First-principles data

With r2SCAN meta-GGA, we obtain for an O atom (bonded to 1 Ga and 2 Zn; 2.80 Å from the defect) at interstitial H (charge -1; as H on metal; nearest metals Ga at 1.6 Å, Zn at 2.2 Å, Ga at 2.5 Å, Zn at 2.9 Å and Zn at 3.0 Å) in amorphous Ga-Zn oxide (Ga:Zn = 1:1) (remark: such values missed their lab check; a learned potential made the glass; usually not the lowest form at this charge) a C_Q (e²qQ/h) of ¹⁷O of 5.23 MHz and an EFG asymmetry parameter η of 0.82.

With r2SCAN meta-GGA, we obtain for an O atom (bonded to 2 In and 2 Ga; 2.74 Å from the defect) at interstitial H (charge -1; as H on metal; nearest metals In at 1.8 Å, Ga at 2.3 Å, Ga at 2.5 Å, In at 3.0 Å and In at 3.1 Å) in amorphous In-Ga mixed oxide with a molar In-to-Ga ratio of 1:2 (remark: such values missed their lab check; a learned potential made the glass; usually not the lowest form at this charge) a C_Q (e²qQ/h) of ¹⁷O of 2.04 MHz and an EFG asymmetry parameter η of 0.89.

With r2SCAN meta-GGA, we obtain for an O atom (bonded to 1 Ga and 3 Zn; 3.87 Å from the defect) at an O vacancy with one H 2.6 Å away (charge -1; as H on metal; the missing O was bonded to 1 Ga and 2 Zn; the metals nearest to the vacant site are Zn at 1.4 Å, Zn at 1.5 Å, Zn at 1.8 Å, Ga at 2.5 Å and Zn at 2.9 Å) in amorphous Ga-Zn mixed oxide with a molar Ga-to-Zn ratio of 1:5 (remark: such values missed their lab check; a learned potential made the glass; it may ionize in a larger cell; metals trap two of the electrons, and in HSE06 such forms are almost never as stable as charge +1) a C_Q (e²qQ/h) of ¹⁷O of 2.97 MHz and an EFG asymmetry parameter η of 0.35.

Calculations on an O atom (bonded to 2 In, 1 Ga and 1 Zn; to 1 In, 1 Ga and 1 Zn without the defect; 3.53 Å from the defect) at an O vacancy (charge 0; the missing O was bonded to 1 In, 1 Ga and 1 Zn; nearest metals Zn at 1.6 Å, Ga at 1.6 Å, In at 2.2 Å, Ga at 3.2 Å and Ga at 3.7 Å) in In-Ga-Zn oxide (amorphous, 3:2:1 metal atomic ratio) with LAK on r2SCAN geometries (remark: such values missed their lab check; a learned potential made the glass) yield a C_Q (e²qQ/h) of ¹⁷O of -3.12 MHz.